1. 1T-ZrSe2 (P-3m1): LDA bulk modulus 36 GPa
2. trigonal B₃AsSb₂ (P3m1): PET-OMAD-S (machine-learned potential) bulk modulus 113 GPa
3. monoclinic YSc₃InN₅ (Cm): PET-OMAD-S (machine-learned potential) bulk modulus 185 GPa
4. orthorhombic Ti₄PtAl₇ (Pmmm): EAM (force field) bulk modulus 71 GPa